r2SCAN+rVV10//rev-vdW-DF2 predicts that the reaction CH2CHNH2* → CHCHNH2* + H* on Co/Si-terminated CoSi2(110) (remark: the same calculation in rev-vdW-DF2 missed its lab check) has a barrier height from the adsorbed reactant to the transition state of 0.89 eV and a saddle-point energy with respect to the gaseous reactant of -0.91 eV. r2SCAN+rVV10 gives the reaction Sc(SCH3)* + 2 F* → Sc vacancy + ScF2(SCH3)(g) at a top Sc atom (originally bonded to 5 F) on ScF₃(100), fivefold site (surface area of 1.62 nm² per cell) (remark: not checked against measurements; includes a rearrangement of the surface; the vacancy's form may be peculiar to r2SCAN+rVV10) an E_des(etch product) of 5.78 eV.